DFT results

According to r2SCAN+rVV10, Si(111):H with one H on every top-layer Si atom, after uptake of 5.2 HF per nm² (A = 1.15 nm² per surface cell) (remark: a rebuilt layer, which a real surface needn't reach; this method missed its lab check on level shifts) has a valence band maximum of the slab relative to vacuum of -5.79 eV and a conduction band minimum of the slab relative to vacuum of -4.34 eV. At the r2SCAN+rVV10 level, the reaction O-H* + GeMe4 → O-GeMe3* + CH4 (first ligand exchange) on low-cristobalite SiO2(101) carrying 4.9 single (Q³) SiOH groups per 100 Å² (lateral cell size 1.63 nm²) shows an energy of the slab's highest occupied state with respect to vacuum after reaction and desorption of any gaseous byproduct of -7.25 eV, a post-reaction slab LUMO (vs. vacuum, any volatile product removed) of -1.25 eV and a shift in the cell's dipole toward the vacuum after the step and purge of any gaseous product, referenced to the pre-step surface of 0.33 e Å. At the r2SCAN+rVV10 level, the etch step (*N)2(*NH)Si(OH) + HF(g) → (*N)(*NH)SiF(OH) + *NH (HF breaking the Si-N back bond (to *N)) on β-Si3N4(0001) surface with 6.0 NH2 groups and 6.0 NH groups per nm² (1.50 nm² slab model) shows a slab HOMO energy vs. vacuum before the reaction step of -4.48 eV, an E_LUMO − E_vac of the slab before reaction of -0.57 eV and a μ⊥(products adsorbed) − μ⊥(initial surface) per cell, positive toward the vacuum of 0.08 e Å. At the r2SCAN+rVV10 level, the etch step HF(g) → F (on 1 Al) + H (on 1 O) (HF splitting its H-F bond, starting over Al and O) on clean α-Al2O3(1-102) surface (1.22 nm² slab model) shows a slab HOMO energy vs. vacuum before the reaction step of -6.57 eV, an E_LUMO − E_vac of the slab before reaction of -1.81 eV and a μ⊥(products adsorbed) − μ⊥(initial surface) per cell, positive toward the vacuum of -0.19 e Å. According to HSE06//r2SCAN+rVV10, Br-substituted, initially bare wurtzite ZnO(10-10) (0.7 O nm⁻² removed, 2 Br added per O removed) (A = 1.34 nm² per surface cell) has a valence band maximum of the slab relative to vacuum of -7.02 eV and a conduction band minimum of the slab relative to vacuum of -4.45 eV. At the r2SCAN+rVV10 level, LaCl3(10-10) (1.96 nm² cell) shows a valence band maximum of the slab relative to vacuum of -8.01 eV and a conduction band minimum of the slab relative to vacuum of -3.68 eV. According to r2SCAN+rVV10, the etch step *Al + *NH + HCl(g) + H2O(g) → *Al-Cl + *NH-H + H2O(g) (HCl splitting its H-Cl bond over Al and NH, with H2O as the proton's relay) on F/H-terminated AlN(10-10) (one F per surface Al, one H per surface N) (0.93 nm² slab model) has a slab HOMO energy vs. vacuum before the reaction step of -8.55 eV, an E_LUMO − E_vac of the slab before reaction of -3.28 eV and a change in the slab's outward dipole per simulation cell on going from the unreacted surface to the saddle point of 0.23 e Å. According to r2SCAN+rVV10, HCl-exposed hydroxylated m-HfO2(001) (starting surface 7.6 bridging OH/nm², HCl uptake 1.9 per nm²) (A = 1.05 nm² per surface cell) has a valence band maximum of the slab relative to vacuum of -7.29 eV and a conduction band minimum of the slab relative to vacuum of -2.78 eV. According to HSE06//r2SCAN+rVV10, initially bare anatase TiO2(101), after adsorbing 3.4 HF per nm² (1.16 nm² cell) (remark: a rebuilt layer, which a real surface needn't reach) has a valence band maximum of the slab relative to vacuum of -8.62 eV and a conduction band minimum of the slab relative to vacuum of -4.76 eV. At the r2SCAN+rVV10 level, the reaction CH3* + H* → CH2* + H2(g) (elimination from an adsorbed fragment; the group's H leaves with the other site's H) at two neighbouring top atoms (C-CH3 and C-H) on otherwise H-covered 4H-SiC(000-1) (0.98 nm² cell) (remark: its k-points omit Γ, so the gap may be too wide) shows a slab HOMO energy vs. vacuum before reaction of -4.23 eV, a vacuum-referenced LUMO level of the slab prior to the reaction of -1.00 eV and an energy of the slab's highest occupied state with respect to vacuum after reaction and desorption of any gaseous byproduct of -4.05 eV. At the r2SCAN+rVV10 level, a neutral Sn atom on C's site in H-covered diamond(111) (lateral cell size 0.88 nm²) (remark: includes a rearrangement of the surface; its k-points omit Γ, so the gap may be too wide) shows a highest occupied level of the slab (with Sn in the eighth atomic layer, relative to vacuum) of -3.19 eV and a lowest unoccupied level of the slab (with Sn in the eighth atomic layer, relative to vacuum) of -0.59 eV. At the r2SCAN+rVV10 level, the etch step (*Si)SiH3 + H(g) → *Si• + SiH4(g) (H• breaking the last Si-Si back bond; once the site has reacted with 2 H2) on Si0.5Ge0.5(100)-(2×1), with one H on each dimer atom (at a site with one Si that starts bonded to H at 1.48, H at 1.49, H at 1.49 and Si at 2.35 Å, whose 2.35 Å bond breaks, 1.22 nm² cell) (remark: its k-points omit Γ, so the gap may be too wide; one random arrangement of the alloy) shows a slab HOMO energy vs. vacuum before the reaction step of -5.10 eV and an E_LUMO − E_vac of the slab before reaction of -3.30 eV. At the r2SCAN+rVV10 level, a neutral Ga atom on Si's site in hydrogen-covered (0001) surface of 4H-SiC (lateral cell size 0.98 nm²) (remark: its k-points omit Γ, so the gap may be too wide) shows a highest occupied level of the slab (with Ga in the top atomic layer, without that site's H, relative to vacuum) of -6.06 eV and a lowest unoccupied level of the slab (with Ga in the top atomic layer, without that site's H, relative to vacuum) of -3.37 eV. According to r2SCAN+rVV10, initially clean monoclinic ZrO2(-111) with 0.8 HCl per nm² adsorbed (A = 1.33 nm² per surface cell) has a valence band maximum of the slab relative to vacuum of -6.96 eV and a conduction band minimum of the slab relative to vacuum of -2.85 eV. According to r2SCAN+rVV10, the reaction Te (adatom) + Ge (top layer) → Te (top layer) + Ge (adatom) (incorporation of an adatom) on clean Si(001)-2×1, with its top layer of Ge (2.36 nm² cell) (remark: its k-points omit Γ, so the gap may be too wide) has a highest occupied level of the slab (with Te as an adatom, relative to vacuum) of -5.32 eV and a lowest unoccupied level of the slab (with Te as an adatom, relative to vacuum) of -4.50 eV. At the HSE06//r2SCAN+rVV10 level, germanium (100) surface, initially bare with p(2×2) buckled dimers, after adsorption of 3.1 × 10¹⁴ HF molecules/cm² (A = 1.28 nm² per surface cell) (remark: r2SCAN+rVV10 missed its lab check on level shifts) shows a valence band maximum of the slab relative to vacuum of -6.30 eV and a conduction band minimum of the slab relative to vacuum of -4.53 eV. At the HSE06-D3(BJ)//r2SCAN+rVV10 level, MnCl2(10-14) (1.58 nm² cell) shows a valence band maximum of the slab relative to vacuum of -7.09 eV and a conduction band minimum of the slab relative to vacuum of -2.89 eV.